Simulation summary

Task: estimate the MS-PBEl result for the (110) facet of AlAuCaSr (space group Amm2, #38) (10.9 Å thick layer).
Answer: electron work function 2.95 eV

Task: estimate the BEEF-vdW result for a sheet of SeTeZr.
Answer: electron affinity 5.06 eV

Q: What does HSE give for the (110) surface of RbScO2 (space group I-42d) (4.2 Å film)?
A: The calculated minimum vertical band gap is 3.697 eV.

Task: estimate the PBEsol+DMFT result for the point defect V_{Sr}^0 in CuMnSe3Sr (space group P21/m, #11) (24-atom supercell).
Answer: largest persistent d-electron local moment in the paramagnet 4.091 μB and maximum short-time (τ = 0) d-shell moment 4.185 μB

Q: What does TM give for the (100) facet of Cl4Cs2I2Pd (space group I4/mmm, #139) (16.1 Å thick layer)?
A: The electron affinity is 5.10 eV.

Q: What does optB86b-vdW give for the point defect C_{i}^0 in Rh3Ti4 (space group R-3, #148) (28-site supercell, μ_Rh at the Rh-rich limit) (remark: doubtful: it includes the strain energy of another functional's geometry)?
A: The defect formation enthalpy ΔH_f is -0.20 eV.

Task: estimate the r²SCAN result for the point defect V_{Cl}^0 in ClSSrTl (space group R3m, #160) (28-atom supercell).
Answer: total magnetization of the cell 1 μB and highest spin magnetic moment among all atomic sites 0.032 μB

Task: estimate the mBEEF result for BeC16Mg7 (space group Immm, #71) (two solute atoms far from each other) (remark: doubtful: it includes the strain energy of another functional's geometry).
Answer: E_int of the pair (< 0 for attraction) 1.667 eV

Task: estimate the r²SCAN result for AsBaSbZn2 (space group P4/nmm, #129).
Answer: mean atomic volume 24.4 Å^3/atom

Q: What does GGA-PBEsol give for TiTaNb3 (space group C2/m)?
A: The Debye temperature Θ_D from the average sound velocity is 266.6 K.

Task: estimate the r²SCAN result for a neutral Gd vacancy in Gd3Cu3Sb4 (space group I-43d) (40-atom cell) (remark: doubtful).
Answer: total magnetization of the cell 76.98 μB and highest spin magnetic moment among all atomic sites 7.070 μB

Task: estimate the r²SCAN result for the (001) facet of Si6TaTi2 (space group C222, #21) (13.1 Å thick layer).
Answer: mean nearest-neighbor separation 2.566 angstrom, slab thickness between the outermost nuclei 10.97 angstrom and separation of the closest pair of atoms 2.511 angstrom

Q: What does r2SCAN+rVV10 give for the (11-20) facet of AsGa2N (space group R3m, #160) (7.2 Å thick layer)?
A: The calculated minimum vertical band gap is 0.817 eV.

Q: What does HSE give for KAg3ZrSe4 (space group P-43m)?
A: The calculated maximum bandgap in the neighbourhood of the Fermi energy is 2.136 eV and the calculated electronic gap between occupied and empty levels is 2.136 eV.

Q: What does PBEsol+D3 give for AlB3In2P3Sb3 (space group P31m, #157)?
A: The excess enthalpy over a mechanical mixture of P3m1 InBPSb and P3m1 AlBPSb is -5.891 meV per atom.

Task: estimate the GGA-PBEsol result for RhGa4 (space group P-421c).
Answer: lowest q = 0 optical phonon frequency ν_opt (minus sign if imaginary) 18.02 cm^-1